DFT results

yttrium bismuth oxide Y2BiO2 (I4/mmm), +3.6% strain along [100], no Poisson relaxation / r²SCAN / electronic DOS in a window of about ±0.2 eV centered on the Fermi energy 0.126 states/eV per atom / applied uniaxial stress (σ > 0 for tension) 4.336 GPa